Computed values

7-cation-layer brookite TiO$_2$(001) slab in vacuum, indexed on a 9.2 × 5.4 × 5.1 Å cell, bare by r²SCAN+rVV10 (remark: not checked against measurements) => mean metal–ligand bond distance ⟨d⟩ in metal layer 1 numbered from the surface and averaged over the two faces 1.836 angstrom, mean metal–ligand bond distance ⟨d⟩ in metal layer 2 numbered from the surface and averaged over the two faces 1.915 angstrom, mean metal–ligand bond distance ⟨d⟩ in metal layer 3 numbered from the surface and averaged over the two faces 1.942 angstrom, mean metal–ligand bond distance ⟨d⟩ in metal layer 4 numbered from the surface and averaged over the two faces 1.942 angstrom
freestanding (100)-oriented HfO$_2$ thin film 6 cation layers thick, cut from the ferroelectric orthorhombic Pca2_1 phase, polar axis c, with 2 × (O replaced by 2 F) on each face per 25 Å² cell by r²SCAN+rVV10 (remark: not checked against measurements) => mean metal–ligand bond distance ⟨d⟩ in metal layer 1 numbered from the surface and averaged over the two faces 2.080 angstrom, mean metal–ligand bond distance ⟨d⟩ in metal layer 2 numbered from the surface and averaged over the two faces 2.134 angstrom, mean metal–ligand bond distance ⟨d⟩ in metal layer 3 numbered from the surface and averaged over the two faces 2.132 angstrom